Computed values

1. Si vacancy with N in place of C beside it near the interface of nitrided SiO2 on the polar faces of 4H-SiC, 3.2 Å into the 4H-SiC from interface 1 (4H-SiC Si face (0001), SiO$_2$ nitrided): TASK (remark: one site in one model; the same calculation in HSE06 missed its lab check) Fermi level above the 4H-SiC VBM at which charge states -1 and -2 have equal formation energy 1.68 eV, Fermi level above the 4H-SiC VBM at which charge states -2 and -3 have equal formation energy 2.41 eV
2. H at an interstitial site near the interface between (0001)-oriented 4H-SiC and its Al$_2$O$_3$ overlayer, 2.5 Å into the 4H-SiC from interface 2, the C face, (000-1), of 4H-SiC against Al2O3, bonded to 1 C + 1 Si at charge +1, bonded to 1 C at charge -1: HISS (remark: one site in one model; the same calculation in HSE06 missed its lab check) Fermi level above the 4H-SiC VBM at which charge states +1 and -1 have equal formation energy 2.24 eV